Computed values

r2SCAN predicts that hexagonal Hf$_6$CoTe$_2$ (P$\bar{6}$2m) (in the Hf$_6$CoSe$_2$ lattice) has a near-Fermi-level density of states (DOS, window half-width ≈ 0.2 eV) of 0.472 states/eV per atom.
PBEsol gives monoclinic Mg$_2$HgC$_3$N$_6$ (C2/m) a bulk modulus B$_0$ of 97 GPa.
r²SCAN+D3(BJ)-ATM predicts that CdSbO2Cl (C2/m) has a mean atomic volume of 17.3 Å³/atom.
HSE06 gives trigonal Mg$_3$Cd$_2$ZnO$_6$ (P3m1) a calculated E$_{gap}$ of 1.51 eV.
HSE06 predicts that TmCuGe (P63mc) has a near-Fermi-level density of states (DOS, window half-width ≈ 0.2 eV) of 0.092 states/eV per atom, a spin polarization near the Fermi level of 14.33 % and a maximum site-projected spin moment of 2.005 μ_B.
OFR2 predicts that monoclinic NiTlTe (C2/m) (in the NiTlSe lattice) has a calculated E$_{gap}$ of 0.00 eV.
vdW-DF-cx predicts that monoclinic PbLaFeSnO$_6$ (Pc) (remark: not the ground state) has a total magnetic moment per atom of 0.50 μ_B/atom.
r2SCAN gives cubic InTi$_4$NiSe$_8$ (F$\bar{4}$3m) (remark: doubtful) a near-Fermi-level density of states (DOS, window half-width ≈ 0.4 eV) of 0.529 states/eV per atom, a spin polarization near the Fermi level of 83.51 % and a maximum site-projected spin moment of 0.769 μ_B.